First-principles data

SmCoC2 (space group Cc) by DFT (r2SCAN) -> elastic constant (C46) 5.1 GPa
Nb3Mn8In (space group Cm) by DFT (r2SCAN) -> elastic constant (C11) 204 GPa, elastic constant (C12) 18.9 GPa, elastic constant (C13) 45.2 GPa, elastic constant (C22) 196 GPa, elastic constant (C23) 21.2 GPa, elastic constant (C33) 223 GPa
ErNiP (space group P63/mmc) by DFT (r2SCAN) -> elastic constant (C11) 265 GPa, elastic constant (C12) 113 GPa, elastic constant (C13) 91.8 GPa, elastic constant (C33) 164 GPa, elastic constant (C44) 75.2 GPa
C₉H₁₆B₉NO (space group P1̄, No. 2) by r2SCAN+rVV10 -> elastic constant (C44) 4.8 GPa, elastic constant (C55) 6.4 GPa, elastic constant (C66) 7.3 GPa, elastic constant (C14) 1.0 GPa, elastic constant (C15) -0.9 GPa, elastic constant (C16) -3.9 GPa